Simulation summary

Task: estimate the mTASK result for a Nb_Si center (site 1 of 2) in two-layer pseudowollastonite (monocalcium silicate) (substituted fraction x = 1/6) (remark: doubtful: differences from other cells or methods may come from unequal k-meshes, smearings or other settings).
Answer: largest spin moment on one atom 0.843 μB

Task: estimate the r²SCAN result for the V₄Rh₄Co (001) surface (No. 139) (3.6-Å-thick slab).
Answer: mean distance to the nearest neighbour 2.377 Å, distance between the film's outermost nuclei 1.982 Å and shortest distance between two atoms 2.376 Å

Q: What does GGA-PBEsol give for the VMo₃ (110) surface (No. 225) (8.7-Å-thick slab)?
A: The surface energy is 3.13 J/m².

Task: estimate the GGA-PBEsol result for Sc₆Bi₂SbSe₃ (No. 12).
Answer: longitudinal speed of sound in a polycrystal 4.596 km/s, transverse speed of sound in a polycrystal 2.622 km/s and elastic Debye temperature 307.6 K

Q: What does r2SCAN+SOC give for the TaSn₂ (0001) surface (No. 181) (12.3-Å-thick slab)?
A: The work function is 4.26 eV.

Task: estimate the HSE result for the (10-10) surface of ScTiNi (P-62m) (14.5 Å film).
Answer: calculated band gap 0.00 eV

Q: What does GGA-PBEsol give for the (001) surface of ScIrGa2 (P21/m) (9.6 Å film)?
A: The calculated band gap is 0.00 eV.

Task: estimate the LDA result for a neutral V_Ge center in HfFe₄Ge₂ (No. 136) (pure-element reservoirs, 28-atom supercell) (remark: doubtful: it includes the strain energy of another functional's geometry).
Answer: defect formation energy 3.73 eV

Task: estimate the HSE result for Rb₂PdCl₃I (No. 38) (remark: doubtful).
Answer: calculated widest gap near the Fermi level 2.270 eV

Q: What does LDA give for NbIr₅ (No. 10)?
A: The density of states within about 0.4 eV of the Fermi level is 0.695 states/eV per atom.

Q: What does MS-B86bl give for the (11-20) surface of NaLiZnTe2 (P3m1) (6.6 Å film)?
A: The electron affinity is 2.84 eV.

Q: What does MACE-MPA-0 (machine-learned potential) give for NbVSb4 (Cm)?
A: The shear modulus (Hill average) is 45.74 GPa, the Young's modulus (Hill average) is 117.8 GPa, the Poisson's ratio (Hill average) is 0.287, the longitudinal speed of sound in a polycrystal is 4.392 km/s, the transverse speed of sound in a polycrystal is 2.399 km/s and the elastic Debye temperature is 284.4 K.

Q: What does AM05 give for a neutral Al_Co center in CoAl₃ (No. 194) (in the aluminum-rich limit, using a cell of 32 atoms) (remark: doubtful: it includes the strain energy of another functional's geometry)?
A: The defect formation energy is 2.37 eV.

Q: What does GGA-PBEsol give for the PtAgCu₅Al (112̄0) surface (No. 160) (4.2-Å-thick slab) (remark: doubtful)?
A: The density of states within about 0.2 eV of the Fermi level is 0.436 states/eV per atom.

Q: What does HSEsol give for a neutral V_Nb center (site 1 of 5) in TiNb₁₄Al (No. 123) (32-atom supercell)?
A: The density of states within about 0.4 eV of the Fermi level is 0.956 states/eV per atom.

Task: estimate the GGA-PBEsol result for CuAg₃Hf₂P₄ (No. 8).
Answer: energy of formation -0.46 eV per atom

Task: estimate the PET-OMAD-S (machine-learned potential) result for a neutral V_Sb center (site 1 of 4) in In₆AlSb₇ (No. 44) (pure-element reservoirs, 28-atom supercell).
Answer: defect formation energy 2.08 eV

Task: estimate the HSE result for the Ga₂BN₃ (100) surface (No. 44) (7.4-Å-thick slab).
Answer: ionization potential 6.05 eV

Task: estimate the AM05 result for La2Si2O7 (P43212).
Answer: mean electron mass 2.52 electron masses

Task: estimate the GGA-PBEsol result for the LaYCu₂Si₂ (112̄0) surface (No. 164) (6.2-Å-thick slab) (remark: doubtful: the cells may differ in a second way, such as a distortion that only some of them made, so their differences needn't come from the stated change).
Answer: work function 3.85 eV

Q: What does GGA-PBEsol give for a slab model of the (110) surface of MgNbCo₂ (thickness ≈ 11 Å, In substituted for the outermost Mg)?
A: The work function is 4.43 eV.

Task: estimate the HSE result for the Zr₂Al₃ (100) surface (No. 43) (7.2-Å-thick slab).
Answer: density of states within about 0.2 eV of the Fermi level 0.532 states/eV per atom

Q: What does r²SCAN give for a slab model of the (110) surface of Rh₅CoAl₄ (thickness ≈ 8 Å)?
A: The work function is 4.80 eV.

Q: What does LDA give for a neutral Oᵢ center in MnAl₅ (No. 189) (36-atom supercell) (remark: doubtful: the moment doesn't fit the electron count, so bands are partly filled on this k-mesh)?
A: The net spin moment of the cell is 0.741 μB and the largest spin moment on one atom is 1.392 μB.